Computed values

r²SCAN predicts that T2-V5B2Si (+1.6% equibiaxial strain in (100)) has a mean density of states in a window of roughly ±0.4 eV centred on EF of 0.442 states/eV per atom, an E_strained − E_unstrained of 9.189 meV atom⁻¹ and a mean in-plane stress σ∥ (positive = tensile) of 8.132 GPa.
PBE+U gives Mg3FeCr8O16 (space group Cm) a formation energy of -2.52 eV per atom.
Tersoff (force field) gives 2H-Si0.5Ge0.5 (ε = -4.5% along [11-20], all other strain components zero) a lowest optical-branch frequency at the BZ center (negative for an imaginary mode) of 127.0 1/cm.
HSE gives Ba2Sc4HfZrO12 (space group Pm) (at 8 GPa) a theoretical min. direct gap of 5.372 eV.